formula & case & theory & remark & mean number of V neighbours of N & mean number of N neighbours of V & mean number of V neighbours of V \\
\hline
VN, amorphous phase & without spin, neighbours within 0.45 Å of the summed covalent radii & r²SCAN & a learned potential made the glass & 4.97 & 4.97 & 9.50 \\